First-principles data

* Mg2Cd4S3Se3 in P3m1, trigonal, (0001) in-plane biaxial strain of -1%: DFT-r2SCAN calculated smallest direct gap 1.550 eV
* La2PtPdP2 in P-6m2, hexagonal, (0001) plane strained biaxially by +2%, remaining dimensions unchanged: DFT-HSE06 lowest optical phonon at the zone centre (negative if imaginary) 68.41 cm⁻¹
* CdSiAsN in I212121, orthorhombic: HISS calculated band gap 0.00 eV
* CsAuZnSe2 in Cmme: HLE17 calculated band gap 2.64 eV
* Cs2MgH4 in I4/mmm, tetragonal: SevenNet-l3i5+D3(BJ) (machine-learned potential) (remark: without LO-TO splitting) highest zone-center phonon frequency 1040 cm-1
* niobium diarsenide (NbAs2) in C2/m, monoclinic, (001) in-plane biaxial strain of +1%: DFT-r2SCAN energy relative to the unstrained cell 3.236 meV/atom, mean in-plane stress, positive in tension 2.805 GPa
* CdSc2Ag in P4/mmm, tetragonal: PET-OMat-S (machine-learned potential) volume 21.3 Å³/atom
* SrHg3Ga in I4mm, tetragonal, with the lattice vectors of SrZn3Ga: DFT (LDA) density of states within about 0.2 eV of the Fermi level 0.338 states/eV per atom
* Co4FeNi3 in Im-3m: DFT-PBEsol calculated band gap 0.00 eV
* ordered Cd0.2Zn0.8Te in P3m1, trigonal: DFT-PBEsol (remark: doubtful) mean electronic relative permittivity 8.813, long-wavelength refractive index (mean over directions) 2.969
* VPbO2 in R-3m, rhombohedral, ε_[11-20] = -2%, uniaxial: DFT-PBEsol volume 14.2 Å³/atom
* ScInGaN3 in P3m1, trigonal, P = 12 GPa: SCAN0 calculated band gap 3.97 eV